Task: estimate the HSE06 result for HfGeO4 [I41/amd].
Answer: magnetization M 0.00 μB per atom

Q: What does r2SCAN+rVV10 give for the LiGe₃AsTe₅(312̄) surface [Cm, #8]?
A: The surface energy per unit area is 0.39 J/m^2.

Q: What does PBEsol give for the (100) surface of NbPt3 [Pmmn]?
A: The surface energy per unit area is 2.11 J/m^2.

Q: What does r2SCAN0 give for CrAl₇Y₈O₂₄ [P1̄, #2] (remark: the magnetic order is undecided)?
A: The magnetization M is 0.07 μB per atom.